Computed values

cleavage of hydrogen from surface-bound SiHCl₃, with SiCl₃ and H both staying adsorbed, on CoSi₂(111) terminated by silicon
functional: harmonic transition-state theory on RPBE//rev-vdW-DF2
remark: the reactant is unbound in this method, so this means little
log₁₀ of the forward rate constant k_f (s⁻¹) at 200 °C: 5.4
log₁₀ of the forward rate constant k_f (s⁻¹) at 300 °C: 6.6
log₁₀ of the forward rate constant k_f (s⁻¹) at 400 °C: 7.5